First-principles data

LDA on r2SCAN+rVV10 geometries run on polar o-phase (Pca21) HfO₂ (100) film with 8 layers of metal ions and vacuum on both sides, polar along c, each face carrying 2 H₂O per 25 Å² surface cell (remark: the same calculation in r2SCAN+rVV10 missed its lab check) finished: surface energy (mean of both faces, relative to the crystal and free H2O at 0 K) = -0.48 J/m², energy change from the bare film (per H2O taken up, negative if favorable) = -1.888 eV
r2SCAN+rVV10//rev-vdW-DF2 run on Al₃Ta(211) surface (space group I4/mmm), outer planes as cut: Al/Al/Al/Ta at depths of 0.0/0.4/0.8/1.3 Å, axes: 3.8 × 3.8 × 8.6 Å (remark: not checked against measurements) finished: surface energy (at mid-range chemical potentials) = 2.00 J/m²
LDA on r2SCAN+rVV10 geometries run on free-standing (100) slab of tetragonal (P42/nmc) Hf₀.₅Zr₀.₅O₂ with 8 cation layers, Miller indices referred to a 3.6 × 3.6 × 5.2 Å cell, alternating Hf and Zr planes, 3 H₂O adsorbed per 37 Å² cell on each surface (remark: the same calculation in r2SCAN+rVV10 missed its lab check; it may have no barrier to the lower form; only metastable) finished: surface energy (mean of both faces, relative to the crystal and free H2O at 0 K) = -0.52 J/m²
r2SCAN on r2SCAN+rVV10 geometries run on freestanding ZrO₂ membrane with (1̄01) faces and 8 cation layers, derived from the monoclinic P21/c polymorph, NH₃ coverage of 1 per 35 Å² on each side (remark: not checked against measurements) finished: surface energy (mean of both faces, relative to the crystal and free NH3 at 0 K) = 0.93 J/m², energy relative to the bulk monoclinic (P21/c) phase and free NH3 at 0 K = 257.1 meV per cation, energy change from the bare film (per NH3 taken up, negative if favorable) = -1.179 eV
optB88-vdW//rev-vdW-DF2 run on Rh₂Si(011) surface (space group Pnma), outer planes as cut: Rh2/Si2/Si2/Rh2 at depths of 0.0/0.1/1.1/1.3 Å, axes: 5.5 × 3.9 × 7.4 Å (remark: not checked against measurements) finished: surface energy (at mid-range chemical potentials) = 2.07 J/m²
r2SCAN+rVV10 run on a free-standing (110) film of 4 cation layers cut from rutile (P42/mnm) TiO2, at +2% biaxial strain, bare (remark: not checked against measurements) finished: surface energy (mean of both faces, relative to the equally strained crystal) = 0.84 J/m², magnitude of the difference between its faces' vacuum levels = 0.00 eV
one-shot HSE06 on r2SCAN+rVV10 orbitals and geometries run on free-standing α-Al₂O₃(011̄2) slab (corundum, R3̄c) with 8 cation layers, atomic oxygen chemisorbed as peroxide, 1 per side in each 24 Å² surface cell, axes of the 4.8 × 4.8 × 13.0 Å cell (remark: not checked against measurements) finished: surface energy (mean of both faces, relative to the crystal and free O2 at 0 K) = 2.61 J/m², energy relative to the bulk α (corundum, R-3c) phase and free O2 at 0 K = 495.5 meV per cation, energy change from the bare film (per O added as a peroxide, taking up O2, negative if favorable) = 1.231 eV, change in ionisation energy from the bare film (from the bulk band edge, mean of both faces) = 1.47 eV
optB88-vdW//rev-vdW-DF2 run on CuAl(100) surface (space group C2/m), outer planes as cut: Cu/Al/Al/Cu at depths of 0.0/0.1/0.5/1.3 Å, axes: 12.1 × 4.1 × 6.9 Å (remark: not checked against measurements) finished: surface energy = 1.39 J/m²
rev-vdW-DF2 run on Pd2Si (space group P-62m), (20-21) surface, outer planes as cut: Pd/Pd2Si/Si/Pd at depths of 0.0/0.1/0.4/0.5 Å (remark: not checked against measurements) finished: surface energy (at mid-range chemical potentials) = 1.86 J/m², surface energy (Si-poor limit) = 1.82 J/m², surface energy (Si-rich limit) = 1.90 J/m²
rev-vdW-DF2 run on NbAl₃(213) surface (space group I4/mmm), outer planes as cut: Al/Al/Nb/Al at depths of 0.0/0.4/0.7/1.1 Å, axes: 3.8 × 3.8 × 8.6 Å (remark: not checked against measurements) finished: surface energy (at mid-range chemical potentials) = 1.97 J/m², surface energy (Al-poor limit) = 2.01 J/m², surface energy (Al-rich limit) = 1.92 J/m²
rev-vdW-DF2 run on Ni2Si (space group Pnma), (100) surface, outer planes as cut: Ni/Si/Si/Ni at depths of 0.0/0.2/0.6/0.8 Å, axes: 5.0 × 3.7 × 7.0 Å (remark: not checked against measurements) finished: surface energy (at mid-range chemical potentials) = 2.03 J/m², surface energy (Si-poor limit) = 2.16 J/m², surface energy (Si-rich limit) = 1.90 J/m²
optB88-vdW//rev-vdW-DF2 run on WAl₅(101̄2) surface (space group P6₃22), outer planes as cut: Al2/AlW/Al2/AlW at depths of 0.0/0.5/1.0/1.5 Å (remark: not checked against measurements) finished: surface energy (at mid-range chemical potentials) = 1.97 J/m²